HfVO4 (space group Cmmm) by BLYP → density of electronic states g(E) within roughly 0.4 eV on either side of the Fermi level 0.400 states/eV per atom, spin polarization ratio near the Fermi energy 99.05 %, max. atomic spin moment ms 1.002 Bohr magnetons
(110) 3C-silicon carbide surface, H-capped slab of thickness 6.2 Å by PBE+D3 → valence band maximum below the vacuum level 5.16 eV
delta-TiH2 (space group Fm-3m) by PBEsol → density of electronic states g(E) within roughly 0.4 eV on either side of the Fermi level 0.455 states/eV per atom
Pt2NiTe3 (space group C2/m) by MACE-MPA-0 (machine-learned potential) (remark: without LO-TO splitting) → top zone-centre optical mode 210 cm⁻¹
NbMoSe4 (space group Cm) by r2SCAN+D3(BJ)-ATM → cell volume per atom 21.3 A^3/atom
(001) C11b tungsten disilicide surface, 3.9 Å thick film by PBEsol → surface formation energy 2.69 J/m²
zinc-blende tin carbide by PBEsol → calculated energy gap 0.64 eV
HfTiV2Zn12 (space group I4/mmm) by r2SCAN → density of electronic states g(E) within roughly 0.4 eV on either side of the Fermi level 0.536 states/eV per atom, mixing energy relative to TiVZn6 and HfVZn6 in the P4/mmm structure 3.855 meV per atom
CoAgCu2 (space group Pmm2), silver-site lithium, 12.5% Li doping by PBEsol → density of electronic states g(E) within roughly 0.4 eV on either side of the Fermi level 0.825 states/eV per atom, spin polarization ratio near the Fermi energy -59.40 %, net spin magnetization integrated over the cell 12.05 Bohr magnetons, max. atomic spin moment ms 1.528 Bohr magnetons
W2SSe3 (space group P3m1), selenium-site chlorine (site 2 of 3), on 1 of 12 sublattice sites by PBE+D3(BJ) (remark: doubtful: the cell may not be fully relaxed) → ⟨d⟩ from the doped site to its 3 NNs 2.525 angstrom
GeSiCSn (space group R3m), germanium-site bismuth (3-fold site), on 1 of 8 sublattice sites by PBE → substitution energy E_sub 1.29 eV
ZrTiSi2, (100) film, about 10 Å thick (on the ordered crystal's own axes), with Hf for the outermost Zr by PBEsol → work function φ 3.83 eV
TaNb2N3 (space group P-6m2), neutral niobium-on-tantalum antisite defect, 24-atom supercell by r2SCAN → density of electronic states g(E) within roughly 0.4 eV on either side of the Fermi level 0.086 states/eV per atom
hcp elemental silver, neutral lattice vacancy, relative to the pure elements, supercell of 36 atoms by GFN1-xTB (tight binding) → E_f 0.49 eV [experimental value: Ag (Fm-3m): vacancy formation energy 1.1 eV (average of experimental values)]
WNb2 (space group P-3m1), tungsten-site manganese, +1% biaxial strain in the (0001) plane (cubic {111}), 1 in 9 substituted by PET-OMat-S (machine-learned potential) → substitution energy E_sub 0.29 eV
Ba2TiRuO6 (space group P4/mmm), oxygen-site hydrogen (next to 1 Ru and 1 Ti), 16.7% H doping by PBEsol → a-axis lattice constant 3.973 angstrom
MgCdZnO3 (space group P3m1), Al substituting for Zn, 1 in 4 by PBE → a-axis lattice constant 3.122 angstrom, lattice parameter c 7.882 angstrom, ⟨d⟩ from the doped site to its 6 NNs 2.005 angstrom, ΔV/V (per-atom volumes) -0.254 %
Fe2PtNi9 (space group Cmmm) by LDA → magnetic moment per atom 0.93 μB per atom
NbMoO4, free-standing 2D crystal by optB88-vdW → work function φ 7.81 eV
Al2PSb (space group P3m1), (11-20) surface, 4.1 Å film by PBE (remark: doubtful: it includes the strain energy of another functional's geometry) → surface formation energy 0.45 J/m²
hexagonal germania, neutral germanium vacancy defect, 27-atom simulation cell, Ge-rich chemical potentials by LDA → E_f 12.50 eV
CdZnCl4 (space group C2/m) by GLLB-SC → calculated direct gap Eg,dir 6.229 eV
(10-10) niobium gallium carbide surface (space group P63/mmc), 13.4 Å thick film by LDA → work function φ 4.31 eV
(110) AgPdAl2 surface (space group Fm-3m), 4.4 Å thick film by PBE (remark: doubtful) → density of electronic states g(E) within roughly 0.2 eV on either side of the Fermi level 0.286 states/eV per atom